Calculated properties

At the DD-PBE0 on HSE06 geometries level, Cd on Ga's site next to interstitial H in zinc-blende GaP in F-43m (charge -1, spin 1/2, about C3v symmetry) (remark: this charge is never the stable one) shows a net unpaired spin on all cadmium atoms combined of 0.16 electrons, a net unpaired spin on all gallium atoms combined of 0.28 electrons, a net unpaired spin on all hydrogen atoms combined of 0.17 electrons and a net unpaired spin on all phosphorus atoms combined of 0.40 electrons.